## HfO₂ (amorphous, 6.7 surface F per nm²), reaction F* + BuSH → SBu* + HF (BuSH = butanethiol), 1.19 nm² cell
r2SCAN+rVV10 results
remark: one patch of a glass that a learned potential made; the slab has a lower form
Bader charge of the reacting Hf atom at the transition state: 2.77 e
Bader charge of the reacting F atom at the transition state: -0.74 e
Bader charge of the reacting S atom at the transition state: -0.66 e
Bader charge of the reacting H atom at the transition state: 0.74 e